Computed values

w-Al₀.₆₇Sc₀.₃₃N(0001) capacitor (Rh(110) electrodes, shorted, V = 0), 8 cation planes thick, ordered alloy with zigzag chains of the rarer cation, fcc Rh strained to fit the film, abrupt single-domain model, at the interface that the polarization points away from by r2SCAN+rVV10 (remark: not checked against measurements; the electrode is strained by up to 5.0%) -> areal density of N(film)–Rh(electrode) contacts 9.6 per nm², shortest N(film)–Rh(electrode) distance 1.99 Å, average N(film)–Rh(electrode) contact distance 2.08 Å, areal density of Sc(film)–Rh(electrode) contacts 10.9 per nm², shortest Sc(film)–Rh(electrode) distance 2.69 Å, average Sc(film)–Rh(electrode) contact distance 3.11 Å
gas-phase dissociative electron attachment e⁻ + RhCp(PH3) → Rh(PH3)⁻ + Cp by PBE0-D3(BJ)//ωB97X-D3(BJ) (remark: not checked against measurements; a ground state's spin is unsure) -> thermochemical onset at 0 K 2.51 eV
gas-phase reaction TiBr2 → TiBr + Br by a collision-limit estimate on ωB97M-V//PBE0-D3(BJ) (remark: not checked against measurements) -> log10 of an upper bound on the high-pressure rate constant in s⁻¹ at 200 °C -29.3, log10 of an upper bound on the high-pressure rate constant in s⁻¹ at 300 °C -21.4, log10 of an upper bound on the high-pressure rate constant in s⁻¹ at 400 °C -15.8
the asymmetric 49.1° tilt grain boundary about [111], (0 1 -1)/(-4 5 -1) in fcc Ir by PBEsol (remark: not checked against measurements) -> specific grain boundary energy 1.91 J/m2